* ZrPdGe<sub>2</sub> (#129), on the lattice of ZrAuGe2: HSE06 hybrid DFT (remark: doubtful) electronic DOS in a window of about ±0.2 eV centered on the Fermi energy 0.406 states/eV per atom
* Ta3In (P4/mmm), +2.4% biaxial strain in the (100) plane, other dimensions held: MS2 electronic DOS in a window of about ±0.2 eV centered on the Fermi energy 0.557 states/eV per atom, Fermi velocity averaged over the Fermi surface 3.641 10⁵ m/s, E<sub>strained</sub> − E<sub>unstrained</sub> 23.01 meV per atom, half-trace of the in-plane stress tensor (compression negative) 7.955 GPa